{"formula": "cubic ScTaRuIr", "sg": "#216", "xc": "r²SCAN", "absorptive part of the interband relative permittivity at 0.5 eV": 81, "absorptive part of the interband relative permittivity at 0.75 eV": 28, "absorptive part of the interband relative permittivity at 1 eV": 18, "absorptive part of the interband relative permittivity at 1.25 eV": 17, "absorptive part of the interband relative permittivity at 1.5 eV": 16, "absorptive part of the interband relative permittivity at 2 eV": 17}
{"formula": "SrYZn2", "sg": "P4/mmm", "xc": "r²SCAN", "plasma frequency [eV]": 3.91, "square root of the mean-square Fermi velocity [×10⁵ m/s]": 4.93, "figure of merit ρ_0λ [×10⁻¹⁶ Ω m²]": 18.0, "minimum plasma frequency [eV]": 3.58, "largest principal value of ω_p [eV]": 4.50, "resistivity scaling figure of merit ρλ for the best axis [×10⁻¹⁶ Ω m²]": 14.0}